First-principles data

HSE run on monoclinic GeSi13 in Cm, Ga-for-Si substitution (site 7 of 7), substituted fraction x = 1/65 finished: calculated widest gap near the Fermi level = 0.809 eV, calculated gap between filled and empty levels = 0.000 eV
vdW-DF2 run on TiMnSe4 in C2/m, sheet, 1 layer finished: magnetic moment = 0.47 μB per atom
MS-B86bl run on tetragonal Mg2AuIn in P4/mmm, Cu-for-Mg substitution, substituted fraction x = 1/16 (remark: doubtful: it includes the strain energy of another functional's geometry) finished: substitution energy = 1.03 eV
HSEsol run on Nb2WS4Se2, P substituting for Se in a sheet, 1 in 8 (remark: doubtful) finished: work function = 6.20 eV
r²SCAN run on monoclinic Ta5Co in C2/m, (100) surface plane, film thickness 4.8 Å (remark: doubtful: the cells may be in different spin or electronic states, so their differences needn't come from the stated change) finished: density of states within about 0.2 eV of the Fermi level = 0.806 states/eV per atom
DFT-LDA run on tetragonal Ca2AgZn4Ge3 in P-4m2, neutral Ag antisite on the Zn site (site 3 of 3), 30 atoms per supercell, pure elements as reference (remark: doubtful: it includes the strain energy of another functional's geometry) finished: formation energy = 0.19 eV
r²SCAN run on tetragonal Mg6CoNiAu4 in I4/mmm (remark: doubtful: the cells may be in different spin or electronic states, so their differences needn't come from the stated change) finished: volume = 16.3 Å³ per atom
r²SCAN run on tetragonal CeOsSi3 in I4mm, neutral missing Ce atom, supercell of 25 atoms finished: mean outward shift of the defect site's first shell of neighbours = -0.018 Å, largest shift of a host atom = 0.091 Å
r2SCAN+SOC run on rhombohedral Sr2AuAl in R3m, (11-20) surface plane, film thickness 4.5 Å finished: work function = 2.85 eV
HSE run on rhombohedral Nb4Rh in R-3m, (11-20) surface plane, film thickness 9.1 Å (remark: doubtful: it includes the strain energy of another functional's geometry) finished: surface energy = 2.40 J/m²
r²SCAN run on IrPd3Ni4Si8 in Cm, neutral H interstitial, 32-atom cell finished: largest shift of a host atom = 0.161 Å
HSE run on Co2AuCuSn4 in P-3m1, (10-10) surface, 10.5 Å film (remark: doubtful: it includes the strain energy of another functional's geometry) finished: surface energy = 1.10 J/m²
r²SCAN run on α-quartz GeO2, Cd-for-Ge substitution, x_Cd = 11.1% finished: net spin moment of the cell = 2 μB, largest spin moment on one atom = 0.716 μB
SevenNet-0 (machine-learned potential) run on trigonal Ga6PSb5 in P3m1, neutral missing Ga atom (site 4 of 6), 36 atoms per supercell, pure elements as reference finished: formation energy = 1.20 eV
r2SCAN+rVV10 run on orthorhombic KSrBr3 in Cmcm finished: formation energy = -2.43 eV per atom
DFT-LDA run on FeNi5 in P4/mmm finished: magnetic moment = 0.91 μB per atom
r²SCAN run on hexagonal BaSr in P6_3/mmc, neutral Sr antisite on the Ba site, supercell of 36 atoms, under barium-rich conditions finished: formation energy = -0.05 eV
r2SCAN+rVV10 run on Ti3Mo2Ni in P4/mmm, neutral Mo vacancy, 24-atom cell finished: density of states within about 0.4 eV of the Fermi level = 1.028 states/eV per atom
GGA-PBEsol run on tetragonal BaRh2P2 in I4/mmm, neutral Rh antisite on the P site, 25 atoms per supercell, pure elements as reference finished: formation energy = 1.48 eV
GGA-PBEsol run on rhombohedral Ba2BiNbO6 in R3, neutral interstitial Nb, supercell of 30 atoms (remark: doubtful) finished: net spin moment of the cell = 0.125 μB, largest spin moment on one atom = 0.034 μB
r2SCAN+SOC run on cubic PdSe2 in Pa-3, Ca-for-Pd substitution, substituted fraction x = 1/16 (remark: doubtful: it includes the strain energy of another functional's geometry) finished: substitution energy = -2.73 eV
rev-vdW-DF2 run on rhombohedral LiYPo2 in R-3m finished: calculated smallest direct gap = 1.815 eV
PBEsol+DMFT run on 2H-VSe2 finished: largest lasting moment of a d shell in the paramagnet = 0.655 μB, largest instantaneous moment of a d shell = 1.895 μB, mass enhancement of the quasiparticles = 1.686
GGA-PBEsol run on Rh5Ni4 in I4/mmm, (001) surface, 7.3 Å film finished: density of states within about 0.2 eV of the Fermi level = 1.956 states/eV per atom, spin polarisation near the Fermi level = -10.77 %, largest spin moment on one atom = 0.507 μB